rev-vdW-DF2 gives P in place of one Si atom 4.5 Å below the Mo/Si-terminated tetragonal MoSi2(110) surface a P height above the topmost atoms of the clean surface of -4.55 angstrom, a displacement Δr of P from its nominal lattice site of 0.04 angstrom, a nearest P–Mo separation of 2.53 angstrom, a nearest P–Si separation of 2.62 angstrom, a Bader charge of the phosphorus atom of -0.67 e and a largest atomic displacement in the host lattice of 0.06 angstrom.
rev-vdW-DF2 gives the Si-terminated PtSi(011) slab with P substituted at one Si site 1.9 Å below the surface (lattice constants ordered b < a < c) a P height above the topmost atoms of the clean surface of -1.80 angstrom, a displacement Δr of P from its nominal lattice site of 0.06 angstrom, a nearest P–Pt separation of 2.42 angstrom, a nearest P–Si separation of 2.79 angstrom, a Bader charge of the phosphorus atom of 0.12 e and a largest atomic displacement in the host lattice of 0.08 angstrom.